## monoclinic SnPb3SeSTe2 in Cm, 1 + 1 superlattice
r2SCAN+rVV10 results
remark: doubtful: it includes the strain energy of another functional's geometry
ΔE_f: -0.5 eV per atom

## Sc2VPO8 in I-4m2, 1 + 1 superlattice
DFT-r2SCAN results
hole eff. mass (directional harmonic avg.): 5.194 mₑ

## cubic antiperovskite SnSr3O
r2SCAN+D3(BJ) results
remark: doubtful: the gap is so narrow that the bands may be crossed or inverted
calculated band gap: 0.1 eV

## orthorhombic Cu2BeSiS4 in Amm2
SCAN results
calculated band gap: 0.5 eV

## tetragonal CoTa2 in I4/mcm
DFT-PBEsol results
ΔE_f: -0.3 eV per atom

## BSe, sheet, two layers, parallel, Se over Se
r2SCAN+D3(BJ) results
electron affinity (EA): 3.0 eV

## Cr4AlGa in P4/mmm, 1 + 1 superlattice
DFT-r2SCAN results
remark: doubtful
θ_D from the mean sound velocity: 567.4 K

## rhombohedral ZrSeHBr in R3m
DFT (LDA) results
remark: doubtful: it includes the strain energy of another functional's geometry
ΔE_f: -1.4 eV per atom